At the GGA-PBEsol level, a Na dopant on a Mg site (Na_Mg) in orthorhombic MgSiN2 [Pna2_1] (substitution level 1/8) shows a substitution energy of 3.46 eV.

At the WC level, a neutral Zr vacancy in ZrCuAl [P31m] (27-atom cell) shows a density of states within about 0.4 eV of the Fermi level of 0.609 states/eV per atom.

At the rVV10 level, a freestanding sheet of Sr2SeBr2 [R-3m] (3L) shows an ionization energy of 6.74 eV.

At the HSE level, a Se dopant on a S site (Se_S) (next to 3 Hf and 3 Sc) in Sc3HfC2S2 [P3m1] (substitution level 1/8) shows a substitution energy of 0.71 eV.